r²SCAN gives an O atom (bonded to 2 In and 1 Zn; to 2 In and 2 Zn without the defect; 2.32 Å from the defect) at an O vacancy holding one H (charge -1; as H on metal; the missing O was bonded to 2 In and 1 Ga; nearest metals Zn at 1.7 Å, In at 2.0 Å, In at 2.5 Å, Zn at 3.0 Å and Ga at 3.5 Å) in amorphous phase of InGaZnO4 (270 K/ps quench) (remark: not checked against measurements; a learned potential made the glass; it may ionize in a larger cell; metals trap two of the electrons, and in HSE06 such forms are almost never as stable as charge +1; without the cell's charged background, about 0.2 eV higher per unit of positive charge; with the core hole its sign may differ) a ΔEB(O 1s, initial state) with respect to the pristine-film O average of -0.32 eV and an initial-state ΔBE(O 1s) vs. the same atom without the defect of 0.25 eV.